First-principles data

Within rev-vdW-DF2, the reaction Mo(N(CH3)2)2* + H* → Mo(N(CH3)2)* + HN(CH3)2* on Mo(111) is found to have a breaking Mo-N bond distance at the TS of 3.58 Å, a N···H distance in the TS geometry (bond making) of 1.44 Å, a modulus of the imaginary harmonic frequency of the transition structure on a rigid slab of 1147 cm^-1, a net adsorbate charge at the transition state from Bader analysis of -0.68 e and a ΔE_ZPE‡ for the forward reaction of -0.07 eV. the decomposition of adsorbed Mo(NH)(CO)₂ to adsorbed Mo(CO)₂ and NH over the Mo/N-terminated (001) surface of β-Mo₂N was studied in rev-vdW-DF2, where its breaking Mo-N bond distance at the TS equals 2.86 Å, its modulus of the imaginary harmonic frequency of the transition structure on a rigid slab equals 253 cm^-1, its net adsorbate charge at the transition state from Bader analysis equals -1.56 e and its ΔE_ZPE‡ for the forward reaction equals -0.04 eV.